compound & space group & system & functional & remark & result \\
\hline
BiCu₂LiS₄ & I4̄2m & +1.5% (001) biaxial strain, out-of-plane dimension fixed & DFT (r2SCAN) & - & electronic density of states near the Fermi level (within about 0.2 eV) 0.443 states/eV per atom; E(ε) − E(0) 3.169 meV/atom; mean in-plane stress σ∥ (positive = tensile) 1.556 GPa \\
Ti₃Si & I4/mmm & - & MS2 & - & electronic density of states near the Fermi level (within about 0.2 eV) 0.831 states/eV per atom; average vF 2.759 10⁵ m/s \\
Zn₂N & Pnnm & - & revTPSS & - & electronic density of states near the Fermi level (within about 0.2 eV) 0.382 states/eV per atom \\
W2RuNi & Pmm2 & +2% uniaxial strain along [001] & hybrid DFT (HSE06) & doubtful: the average over energy may be far from the value at the Fermi level itself, and can even change the other way & electronic density of states near the Fermi level (within about 0.2 eV) 0.657 states/eV per atom \\
Zn₆Ti₂Sc & P6/mmm & - & AM05 & - & electronic density of states near the Fermi level (within about 0.2 eV) 0.818 states/eV per atom \\
Mg2Zr2Hg & I4/mmm & - & revTPSS & - & electronic density of states near the Fermi level (within about 0.2 eV) 0.884 states/eV per atom \\
Co₃Si₂ & R3̄m & with the lattice vectors of Co₃Ge₂ & DFT-PBEsol & - & electronic density of states near the Fermi level (within about 0.2 eV) 1.047 states/eV per atom; spin polarization ratio near the Fermi energy -44.35 %; largest local magnetic moment (spin contribution) 0.337 Bohr magnetons \\
AlCuNi₂ & I4/mmm & (001) plane strained biaxially by -1% & rev-vdW-DF2 & - & electronic density of states near the Fermi level (within about 0.2 eV) 0.344 states/eV per atom; average vF 6.564 10⁵ m/s; E(ε) − E(0) 1.082 meV/atom; mean in-plane stress σ∥ (positive = tensile) -1.299 GPa \\
CaMg2La & Fm-3m & - & LDA (VWN) & - & electronic density of states near the Fermi level (within about 0.2 eV) 1.032 states/eV per atom; average vF 3.202 10⁵ m/s \\
InBa₂Si₃ & Cm & - & rev-vdW-DF2 & - & electronic density of states near the Fermi level (within about 0.2 eV) 0.341 states/eV per atom \\
NiIrSr₂ & R3m & - & vdW-DF2 & - & electronic density of states near the Fermi level (within about 0.2 eV) 1.465 states/eV per atom; average vF 1.879 10⁵ m/s \\
AuAg₂Zr & I4/mmm & - & DFT (r2SCAN) & - & electronic density of states near the Fermi level (within about 0.2 eV) 0.572 states/eV per atom; average vF 4.357 10⁵ m/s; GH 38.25 GPa; Young's modulus E in the Hill approximation 104.7 GPa; C11 166.8 GPa; C12 122.9 GPa \\
CuY₂Lu & P4/mmm & - & hybrid DFT (HSE06) & - & electronic density of states near the Fermi level (within about 0.2 eV) 1.032 states/eV per atom; average vF 2.822 10⁵ m/s \\
AgZn₃Ba₂ & R3̄m & - & HSE03+SOC & - & electronic density of states near the Fermi level (within about 0.2 eV) 0.779 states/eV per atom \\
niobium monoxide & Pm3̄m & P = 5 GPa & BEEF-vdW & - & electronic density of states near the Fermi level (within about 0.2 eV) 0.385 states/eV per atom \\
TaGe & P6̄m2 & - & hybrid DFT (HSE06) & - & electronic density of states near the Fermi level (within about 0.2 eV) 0.322 states/eV per atom; average vF 8.162 10⁵ m/s \\